formula & case & method & remark & result \\
\hline
isolated system of one neutral boron atom and one neutral phosphorus atom & lowest electronic state found, spin-unrestricted & scalar-relativistic r2SCAN & - & net number of unpaired spins (0.07 Å apart) 2; net number of unpaired spins (0.1 Å apart) 2; net number of unpaired spins (0.125 Å apart) 2; net number of unpaired spins (0.2 Å apart) 0.00; net number of unpaired spins (0.25 Å apart) 0.00; net number of unpaired spins (0.3 Å apart) 0.00 \\
isolated system of one neutral aluminum atom and one neutral cesium atom & lowest electronic state found, spin-unrestricted & scalar-relativistic MP2 & unlike r2SCAN's & net number of unpaired spins (0.8 Å apart) 2; net number of unpaired spins (1 Å apart) 2 \\
an isolated pair of neutral Ag and Lu atoms & lowest electronic state found, spin-unrestricted & scalar-relativistic r2SCAN & - & net number of unpaired spins (1 Å apart) 2; net number of unpaired spins (1.1 Å apart) 2; net number of unpaired spins (1.2 Å apart) 2; net number of unpaired spins (1.3 Å apart) 2; net number of unpaired spins (1.4 Å apart) 2; net number of unpaired spins (1.5 Å apart) 2 \\
an isolated pair of neutral Cl and Y atoms & lowest electronic state found, spin-unrestricted & scalar-relativistic ωB97M-V & unlike r2SCAN's & net number of unpaired spins (1.1 Å apart) 2; net number of unpaired spins (1.2 Å apart) 2; net number of unpaired spins (1.3 Å apart) 0.00 \\
isolated system of one neutral molybdenum atom and one neutral palladium atom & lowest electronic state found, spin-unrestricted & scalar-relativistic ωB97M-V & unlike r2SCAN's & net number of unpaired spins (0.5 Å apart) 4; net number of unpaired spins (1.6 Å apart) 2 \\
isolated system of one neutral lithium atom and one neutral molybdenum atom & lowest electronic state found, spin-unrestricted & scalar-relativistic ωB97M-V & unlike r2SCAN's & net number of unpaired spins (0.5 Å apart) 1; net number of unpaired spins (1.1 Å apart) 1; net number of unpaired spins (1.2 Å apart) 1; net number of unpaired spins (1.3 Å apart) 1; net number of unpaired spins (1.4 Å apart) 1; net number of unpaired spins (1.5 Å apart) 3 \\
isolated system of one neutral magnesium atom and one neutral iron atom & lowest electronic state found, spin-unrestricted & scalar-relativistic MP2 & unlike r2SCAN's & net number of unpaired spins (1 Å apart) 0.00; net number of unpaired spins (1.1 Å apart) 0.00; net number of unpaired spins (1.4 Å apart) 4 \\
isolated system of one neutral bromine atom and one neutral lutetium atom & lowest electronic state found, spin-unrestricted & scalar-relativistic LDA & unlike r2SCAN's & net number of unpaired spins (1 Å apart) 2 \\
isolated system of one neutral yttrium atom and one neutral lead atom & lowest electronic state found, spin-unrestricted & scalar-relativistic r2SCAN & - & net number of unpaired spins (0.35 Å apart) 1; net number of unpaired spins (0.4 Å apart) 3; net number of unpaired spins (0.45 Å apart) 7; net number of unpaired spins (0.6 Å apart) 3; net number of unpaired spins (0.7 Å apart) 1; net number of unpaired spins (0.8 Å apart) 1 \\
isolated system of one neutral sulfur atom and one neutral zinc atom & lowest electronic state found, spin-unrestricted & scalar-relativistic r2SCAN & - & net number of unpaired spins (0.2 Å apart) 2; net number of unpaired spins (0.25 Å apart) 2; net number of unpaired spins (0.3 Å apart) 2; net number of unpaired spins (0.35 Å apart) 2; net number of unpaired spins (0.4 Å apart) 2; net number of unpaired spins (0.45 Å apart) 2 \\
isolated system of one neutral silicon atom and one neutral lanthanum atom & lowest electronic state found, spin-unrestricted & scalar-relativistic r2SCAN & - & net number of unpaired spins (0.35 Å apart) 1; net number of unpaired spins (0.4 Å apart) 1; net number of unpaired spins (0.45 Å apart) 3; net number of unpaired spins (0.5 Å apart) 3; net number of unpaired spins (0.6 Å apart) 1; net number of unpaired spins (0.7 Å apart) 3 \\
isolated system of one neutral lutetium atom and one neutral platinum atom & lowest electronic state found, spin-unrestricted & scalar-relativistic Hartree-Fock & unlike r2SCAN's & net number of unpaired spins (0.6 Å apart) 3; net number of unpaired spins (1 Å apart) 3; net number of unpaired spins (1.1 Å apart) 3; net number of unpaired spins (1.2 Å apart) 3 \\